Calculated properties

formula  space group  method  result
C14H11EuN2O11  P-1, triclinic  r²SCAN+rVV10  mean Bader charge (N) -1.31 e; mean Bader charge (H) 0.45 e; mean Bader charge (Eu) 2.22 e; mean Bader charge (C) 0.66 e; mean Bader charge (O) -1.26 e
intermetallic Mg4Rh3Au  R-3m, rhombohedral  r²SCAN  mean Bader charge (Mg) 1.59 e; mean Bader charge (Rh) -1.57 e; mean Bader charge (Au) -1.65 e
YMn2Si  R3m  r²SCAN  mean Bader charge (Y) 1.64 e; mean Bader charge (Mn) -0.16 e; mean Bader charge (Si) -1.31 e
La2Ir4GaSb3  P-4m2  r²SCAN  mean Bader charge (La) 1.61 e; mean Bader charge (Ir) -1.16 e; mean Bader charge (Ga) 0.44 e; mean Bader charge (Sb) 0.32 e